Simulation summary

L12 TiNi3 | AM05 (remark: without LO-TO splitting) | highest-frequency Γ mode without LO–TO splitting 283 cm^-1
monoclinic K3Sc3Se2STe3 (Cm) | DFT (PBEsol) (remark: without LO-TO splitting) | highest-frequency Γ mode without LO–TO splitting 271 cm^-1
trigonal Ti2TaMo3 (P3m1) | EAM (force field) (remark: without LO-TO splitting) | highest-frequency Γ mode without LO–TO splitting 314 cm^-1
tetragonal Na2LiTaS4 (P-42m), -1% uniaxial deformation along [100] | PET-OMat-S+D3(BJ) (machine-learned potential) (remark: without LO-TO splitting) | highest-frequency Γ mode without LO–TO splitting 469 cm^-1
tetragonal Be2SSe (I-42d), -0.8% uniaxial deformation along [100] | r2SCAN meta-GGA (remark: without LO-TO splitting) | highest-frequency Γ mode without LO–TO splitting 637 cm^-1
Rb2CaMgBi2 (P-4m2) | r2SCAN meta-GGA (remark: without LO-TO splitting) | highest-frequency Γ mode without LO–TO splitting 207 cm^-1
rhombohedral Ir4Ni (R-3m), -3% equibiaxial strain in (0001) | PET-OMat-S (machine-learned potential) (remark: without LO-TO splitting) | highest-frequency Γ mode without LO–TO splitting 251 cm^-1
pyrite-type GeN2, at 20 gigapascals | DFT (PBEsol) (remark: without LO-TO splitting) | highest-frequency Γ mode without LO–TO splitting 1063 cm^-1
rhombohedral MgLa2GeO6 (R-3) | PBE0 (remark: without LO-TO splitting) | highest-frequency Γ mode without LO–TO splitting 735 cm^-1
Ge2N2O (Cmc21), +3% uniaxial strain along [010], other dimensions held | r2SCAN meta-GGA (remark: without LO-TO splitting) | highest-frequency Γ mode without LO–TO splitting 909 cm^-1
cubic Sr6AlFeO2 (Fm-3m), -1.5% strain along the [111] axis, no transverse cell relaxation | r2SCAN meta-GGA (remark: doubtful; without LO-TO splitting) | highest-frequency Γ mode without LO–TO splitting 305 cm^-1
monoclinic KZnSO4F (C2/c) | r2SCAN meta-GGA (remark: without LO-TO splitting) | highest-frequency Γ mode without LO–TO splitting 1138 cm^-1